- tetragonal TaV$_8$ [I4/mmm]: MVS N(E) within ~0.2 eV of E$_F$ 1.481 states/eV per atom
- monoclinic AgCuGa$_2$W$_4$ [Pm], +1.5% biaxial strain parallel to (001): DFT (r2SCAN) N(E) within ~0.2 eV of E$_F$ 0.397 states/eV per atom, strain energy E$_s$ 6.278 meV per atom, average in-plane normal stress (+ tensile, − compressive) 4.259 GPa
- trigonal CaO$_6$Rh$_2$ [P-31m]: DFT-PBEsol N(E) within ~0.2 eV of E$_F$ 0.820 states/eV per atom, spin polarization ratio near the Fermi energy 38.73 %, max. atomic spin moment m$_s$ 0.413 Bohr magnetons
- PtNiCu2Al6 [P3m1], +0.5% biaxial strain in the (0001) plane: AM05 N(E) within ~0.2 eV of E$_F$ 0.196 states/eV per atom
- Zr2AuGa3 [R-3m], +2.4% biaxial strain in the (11-20) plane: MGGAC N(E) within ~0.2 eV of E$_F$ 0.504 states/eV per atom
- trigonal Ag$_3$In$_2$ [P-3m1]: BEEF-vdW N(E) within ~0.2 eV of E$_F$ 0.268 states/eV per atom
- tetragonal Ir$_2$MgMo [P4/mmm]: WC+SOC N(E) within ~0.2 eV of E$_F$ 0.608 states/eV per atom, ⟨v$_F$⟩ 5.434 10⁵ m/s
- monoclinic AlAu [P2$_1$/m], +1% axial strain in the [001] direction: DFT-PBEsol N(E) within ~0.2 eV of E$_F$ 0.233 states/eV per atom, strain energy E$_s$ 0.799 meV per atom, stress along the uniaxial loading direction (positive for tension) 1.427 GPa
- monoclinic As$_4$BaCaMn$_4$ [Pm]: WC N(E) within ~0.2 eV of E$_F$ 0.682 states/eV per atom, max. atomic spin moment m$_s$ 2.966 Bohr magnetons
- rhombohedral AgCS$_3$ [R-3c]: DFT (r2SCAN) N(E) within ~0.2 eV of E$_F$ 0.405 states/eV per atom
- tetragonal Al$_4$InPt$_5$ [P4/mmm]: DFT (r2SCAN) N(E) within ~0.2 eV of E$_F$ 0.276 states/eV per atom
- VReSe4 [Cm], at 4 GPa: r²SCAN+rVV10 N(E) within ~0.2 eV of E$_F$ 0.333 states/eV per atom
- tetragonal zirconium monosulfide (ZrS) [P4/nmm], -2% axial strain in the [100] direction: DFT (LDA) N(E) within ~0.2 eV of E$_F$ 0.697 states/eV per atom, ⟨v$_F$⟩ 4.424 10⁵ m/s
- tetragonal GeMn$_2$Sn [I4mm], +2% biaxial strain parallel to (001): r²SCAN-L N(E) within ~0.2 eV of E$_F$ 0.826 states/eV per atom, ⟨v$_F$⟩ 1.255 10⁵ m/s, strain energy E$_s$ 7.444 meV per atom, average in-plane normal stress (+ tensile, − compressive) 4.371 GPa
- monoclinic Co$_3$FePt [P2$_1$/m], +1.5% biaxial strain parallel to (001): DFT-PBEsol N(E) within ~0.2 eV of E$_F$ 0.945 states/eV per atom, spin polarization ratio near the Fermi energy -58.33 %, max. atomic spin moment m$_s$ 2.704 Bohr magnetons, strain energy E$_s$ 4.871 meV per atom, average in-plane normal stress (+ tensile, − compressive) 4.331 GPa
- Nb2CrRh [P4/mmm]: DFT-PBEsol N(E) within ~0.2 eV of E$_F$ 0.777 states/eV per atom, ⟨v$_F$⟩ 3.609 10⁵ m/s